The 193Ir Mössbauer spectrum of Y-Ir-In compound Y5Ir2In (I4/mcm) was studied in r2SCAN, where its Ir Mössbauer ΔEQ equals -2.32 mm/s, its EFG tensor eigenvalue Vzz for Ir equals -15.0 ×10²¹ V/m² and its asymmetry parameter η of the Ir EFG tensor equals 0.21.
Within r2SCAN, the 197Au Mössbauer spectrum of Nb-V-Au compound Nb3V8Au (P3m1) is found to have an Au Mössbauer ΔEQ of 0.29 mm/s, an EFG tensor eigenvalue Vzz for Au of 2.78 ×10²¹ V/m² and an asymmetry parameter η of the Au EFG tensor of 0.00.
Within r2SCAN, the 197Au Mössbauer spectrum of SrAuAl6 (P4/mmm) is found to have an Au Mössbauer ΔEQ of 0.28 mm/s, an EFG tensor eigenvalue Vzz for Au of 2.66 ×10²¹ V/m² and an asymmetry parameter η of the Au EFG tensor of 0.00.
Within r2SCAN, the 193Ir Mössbauer spectrum of Ca2BiIrO8 (calcium bismuth iridium oxide) (Cmmm) is found to have an Ir Mössbauer ΔEQ of 2.03 mm/s, an EFG tensor eigenvalue Vzz for Ir of 12.7 ×10²¹ V/m² and an asymmetry parameter η of the Ir EFG tensor of 0.48.